Crystal  Case  Method  Remark  Solute segregation energy, referenced to a substitutional site in bulk RhAl (negative values favour segregation) [eV]
Cl substituting for Rh at the Σ5 (310)[001] symmetric tilt grain boundary in CsCl-type RhAl  substituting on the most open Rh site, one solute atom per 0.84 nm²  r2SCAN  not checked against measurements; the solute relaxes over 1 Å off that site  -1.75